Simulation summary

## diamond-cubic Ge (Fd-3m), S on Ge's site next to interstitial H, in its lowest form at each charge
DD-r2SCAN results
lowest principal value of the elastic dipole tensor for q = +1, EF = E_VBM (positive = expansive): 0.7 eV
intermediate principal value of the elastic dipole tensor (positive = expansive) for charge state +1, Fermi level at the VBM: 0.7 eV
largest eigenvalue of the defect force-dipole tensor at charge +1, with the Fermi level at the valence band edge (positive when the defect expands the lattice): 13.6 eV

## AlCl2F adsorbed on Al/Ir-terminated IrAl(110) precovered with 11.7 F per nm², 1.02 nm² cell
r2SCAN+rVV10//rev-vdW-DF2 results
remark: the same calculation in rev-vdW-DF2 missed its lab check on clean surfaces; the surface itself rearranges; an adsorbed state may be short-lived; the layer has a lower arrangement that the search missed; may include a further rebuilding of the surface
adsorption energy E_ads (negative = bound): -2.22 eV

## gaseous NbF5(py)⁻, doublet, anion of: pentafluoro(pyridine)niobium
ωB97X-D3(BJ) results
minimum center–ligand bond length r(Nb–F): 1.922 Å
longest centre–ligand distance r_max(Nb–F): 2.009 Å
Nb–N separation: 2.337 Å
minimum F-Nb-F angle: 89 degrees
widest F–Nb–F angle: 173 degrees
smallest angle between Nb–F and Nb–N bonds at the same Nb atom: 80 degrees

## gas-phase reaction HCl + SiF(OSiH3)3 → HF + SiCl(OSiH3)3, second reactant: a molecular model of a fluoride; surface modeled: silica
ωB97X-D3(BJ) results
298 K reaction entropy at 1 bar: 7.0 J/(mol K)